Sr$_2$CaZn$_9$ [C2/m, #12]; TASK; density of states within about 0.4 eV of the Fermi level 0.389 states/eV per atom
In$_3$AsSSe$_2$ [Pmn2$_1$, #31], (100) surface, 6.2 Å thin film; r2SCAN+D3(BJ)-ATM (remark: doubtful: it includes the strain energy of another functional's geometry); surface energy 0.6 J/m²
Hf2Ta5MoC6 [P1], neutral Mo-on-Hf antisite (site 2 of 2), 28-atom cell, from the pure elements; MACE-MPA-0 (machine-learned potential); defect formation energy 1.2 eV
MgPdGa [P$\bar{6}$m2, #187], Ga$_\text{Pd}$ (q = 0), 36-atom host supercell, chemical potentials taken from the elemental phases; DFT (r2SCAN) (remark: doubtful); defect formation energy 1.3 eV
Hf$_4$Zr$_4$Ir$_4$CoNi$_3$ [P$\bar{4}$3m, #215]; DFT (PBEsol); energy of formation -0.6 eV per atom
CuSnSbSe$_3$ [P2$_1$/m, #11], (110) surface, 10.7 Å thin film; DFT (PBEsol); surface energy 0.3 J/m²
NbSe$_5$ [Cmcm, #63]; PET-OMAD-S (machine-learned potential) (remark: doubtful: it includes the strain energy of another functional's geometry); energy of formation -0.5 eV per atom
Sr$_3$PbTe$_4$ [P4/mmm, #123], (110) surface, 6.6 Å thin film; DFT (PBEsol); computed band gap 1.8 eV
Mg$_2$Sc$_2$Ir$_4$B [I4/mmm, #139], (101) surface, 14.0 Å thin film; HSE12s (remark: doubtful: it includes the strain energy of another functional's geometry); surface energy 1.7 J/m²
Pb$_5$SnSe$_6$ [Amm2, #38], isolated sheet, number of layers: 2; r2SCAN+rVV10 (remark: doubtful); ionization potential 4.3 eV
Ti$_3$Cu$_3$O [Fd$\bar{3}$m, #227], Fe$_\text{Cu}$ (6-fold site), 1-in-12 replacement; hybrid DFT (HSE06) (remark: doubtful); substitution energy -0.7 eV
GaAlNAs [Pmn2$_1$, #31], (100) surface, 8.7 Å thin film; DFT (PBEsol); ionization potential 5.1 eV
CuAgAl$_2$S$_3$Te [P1, #1]; DFT (PBEsol); longitudinal speed of sound in a polycrystal 4.879 km/s; transverse speed of sound in a polycrystal 2.404 km/s; elastic Debye temperature 289.9 K
wolframite-type GaTaO4 [P2/c], Ni substituting for Ga, 25% Ni; PBEsol+SOC; net spin moment of the cell 1.006 μB; largest spin moment on one atom 0.775 μB; largest orbital moment on one atom, in size 0.065 μB
α-Sn; DFT (r2SCAN); density of states within about 0.4 eV of the Fermi level 0.050 states/eV per atom
GaVO$_4$ [Cmcm, #63], Nb$_\text{V}$, 1-in-6 replacement; r2SCAN-L; computed widest gap near the Fermi level 3.272 eV; computed gap between filled and empty levels 3.272 eV
MgPtAl$_5$ [P4/mmm, #123], V$_\text{Al}$ (q = 0) (12-fold site), 28-atom host supercell, chemical potentials taken from the elemental phases; PET-MAD-S 1.6 (machine-learned potential); defect formation energy 1.4 eV
BaGe$_2$ [P6/mmm, #191]; HISS+SOC (remark: doubtful); density of states within about 0.4 eV of the Fermi level 0.449 states/eV per atom
ordered Rb$_{0.5}$K$_{2.5}$As [P3m1, #156], (11$\bar{2}$0) surface, 14.4 Å thin film; DFT (LDA) (remark: doubtful); work function 2.5 eV
Ge$_3$Si$_2$C [Cm, #8]; DFT (r2SCAN); density of states within about 0.4 eV of the Fermi level 0.067 states/eV per atom
La2Y2Sn2O [I4/mmm], neutral Sn vacancy, 35-atom cell, from the pure elements; SevenNet-l3i5 (machine-learned potential); defect formation energy 2.3 eV
BaLaS$_2$F [P4/nmm, #129], (100) surface, 8.3 Å thin film; DFT (PBEsol); computed smallest direct gap 1.463 eV
stannite Cu$_2$CdGeSe$_4$ [I$\bar{4}$2m, #121], Te$_\text{Se}$, 1-in-16 replacement; HISS; computed widest gap near the Fermi level 1.373 eV; computed gap between filled and empty levels 1.373 eV [experiment: undoped Cu2CdGeSe4 (stannite, I-42m): band gap 1.29 eV (300 K, indirect)]
ordered Ge$_{0.5}$Sn$_{1.5}$SiC [P1, #1]; mBEEF (remark: doubtful: it includes the strain energy of another functional's geometry); energy of formation 0.5 eV per atom
TaNbCo$_3$Cu [Amm2, #38], Mo$_\text{Ta}$, 1-in-6 replacement; rev-vdW-DF2 (remark: doubtful: it includes the strain energy of another functional's geometry); substitution energy 0.5 eV
ordered Ge$_{1.5}$Si$_{1.5}$C [Pmm2, #25], V$_\text{Si}$ (q = 0) (site 2 of 3), 32-atom host supercell, chemical potentials taken from the elemental phases; DFT (r2SCAN) (remark: doubtful); defect formation energy 0.6 eV
InAs [P4$_2$/mnm, #136], H$_\text{i}$ (q = 0), In-rich limit, 32-atom supercell; DFT (r2SCAN) (remark: doubtful); defect formation energy 1.2 eV
Ca3N [P63/mcm], O substituting for N, 1 in 6; DFT (PBEsol); density of states within about 0.4 eV of the Fermi level 0.593 states/eV per atom
Co$_2$Pt$_2$Ni$_3$ [I4/mmm, #139]; DFT (r2SCAN); volume 12 Å³ per atom
SrFe$_2$In$_3$ [Cmcm, #63]; hybrid DFT (HSE06) (remark: not the ground state); density of states within about 0.4 eV of the Fermi level 0.354 states/eV per atom; spin polarisation near the Fermi level -31.62 %; largest spin moment on one atom 3.050 μB
orthorhombic CsMnO$_4$, (001) surface, 4.0 Å thin film; HISS+SOC; computed band gap 4.3 eV
Ti$_4$Ga$_5$Sn [P4/m, #83], (110) surface, 17.9 Å thin film; DFT (r2SCAN); density of states within about 0.2 eV of the Fermi level 0.635 states/eV per atom